We ran r2SCAN on TiNb2Ir3 (Cmmm) and found that its Ti 3d partial density of states at the Fermi level per eV per Ti atom is 1.43, its Nb 4d partial density of states at the Fermi level per eV per Nb atom is 0.90 and its Ir 5d partial density of states at the Fermi level per eV per Ir atom is 0.40.
We ran r2SCAN on TiNb5 (C2/m) and found that its Ti 3d partial density of states at the Fermi level per eV per Ti atom is 1.82 and its Nb 4d partial density of states at the Fermi level per eV per Nb atom is 1.23.
We ran r2SCAN+rVV10 on Ba2PtBi5 (I4mm) and found that its Ba 5d partial density of states at the Fermi level per eV per Ba atom is 0.25, its Pt 5d partial density of states at the Fermi level per eV per Pt atom is 0.18, its Bi 6s partial density of states at the Fermi level per eV per Bi atom is 0.028 and its Bi 6p partial density of states at the Fermi level per eV per Bi atom is 0.41.
When ScPt3 (P63/mmc) is calculated with r2SCAN, the Sc 3d partial density of states at the Fermi level per eV per Sc atom is 0.20 and the Pt 5d partial density of states at the Fermi level per eV per Pt atom is 0.80.
We ran r2SCAN on Ag3GaAl4 (Pmn21) and found that its Ag 4d partial density of states at the Fermi level per eV per Ag atom is 0.068, its Ga 4s partial density of states at the Fermi level per eV per Ga atom is 0.092, its Ga 4p partial density of states at the Fermi level per eV per Ga atom is 0.33 and its Al 3p partial density of states at the Fermi level per eV per Al atom is 0.32.
When ZrRhIn2 (I4/mmm) is calculated with r2SCAN, the Zr 4d partial density of states at the Fermi level per eV per Zr atom is 0.89, the Rh 4d partial density of states at the Fermi level per eV per Rh atom is 1.02, the In 5s partial density of states at the Fermi level per eV per In atom is 0.043 and the In 5p partial density of states at the Fermi level per eV per In atom is 0.26.
We ran r2SCAN on Ce2Sc2Si2C (I4/mmm) and found that its Ce 5d partial density of states at the Fermi level per eV per Ce atom is 0.17, its Ce 4f partial density of states at the Fermi level per eV per Ce atom is 0.94, its Sc 3d partial density of states at the Fermi level per eV per Sc atom is 0.058, its Si 3p partial density of states at the Fermi level per eV per Si atom is 0.057 and its C 2p partial density of states at the Fermi level per eV per C atom is 0.036.
We ran r2SCAN on Nb3Fe8Sn (P3m1) and found that its Nb 4d partial density of states at the Fermi level per eV per Nb atom is 1.45, its Fe 3d partial density of states at the Fermi level per eV per Fe atom is 0.58, its Sn 5s partial density of states at the Fermi level per eV per Sn atom is 0.026 and its Sn 5p partial density of states at the Fermi level per eV per Sn atom is 0.23.
When Mg5Pd4Sn (P4/mmm) is calculated with r2SCAN, the Pd 4d partial density of states at the Fermi level per eV per Pd atom is 0.17, the Sn 5s partial density of states at the Fermi level per eV per Sn atom is 0.085 and the Sn 5p partial density of states at the Fermi level per eV per Sn atom is 0.41.
When PbLaPaO2 (I4mm) is calculated with r2SCAN, the O 2p partial density of states at the Fermi level per eV per O atom is 0.019.
We ran r2SCAN on La3Ni2Zn2 (C2/m) and found that its La 5d partial density of states at the Fermi level per eV per La atom is 1.26, its La 4f partial density of states at the Fermi level per eV per La atom is 0.12, its Ni 3d partial density of states at the Fermi level per eV per Ni atom is 0.47 and its Zn 3d partial density of states at the Fermi level per eV per Zn atom is 0.012.
We ran r2SCAN on ZrTaCu (P4/nmm) and found that its Zr 4d partial density of states at the Fermi level per eV per Zr atom is 1.03, its Ta 5d partial density of states at the Fermi level per eV per Ta atom is 0.97 and its Cu 3d partial density of states at the Fermi level per eV per Cu atom is 0.087.
We ran r2SCAN on Mo2IrPt (Pmmm) and found that its Mo 4d partial density of states at the Fermi level per eV per Mo atom is 0.87, its Ir 5d partial density of states at the Fermi level per eV per Ir atom is 0.36 and its Pt 5d partial density of states at the Fermi level per eV per Pt atom is 0.34.
We ran r2SCAN on PrOs2B2 (Fddd) and found that its Pr 5d partial density of states at the Fermi level per eV per Pr atom is 0.22, its Os 5d partial density of states at the Fermi level per eV per Os atom is 0.59 and its B 2p partial density of states at the Fermi level per eV per B atom is 0.12.
We ran r2SCAN on Ti4Pd5 (P63/mcm) and found that its Ti 3d partial density of states at the Fermi level per eV per Ti atom is 1.28 and its Pd 4d partial density of states at the Fermi level per eV per Pd atom is 0.21.
When Ni8Pt2Si (C2/m) is calculated with r2SCAN, the Ni 3d partial density of states at the Fermi level per eV per Ni atom is 1.03, the Pt 5d partial density of states at the Fermi level per eV per Pt atom is 0.65 and the Si 3p partial density of states at the Fermi level per eV per Si atom is 0.21.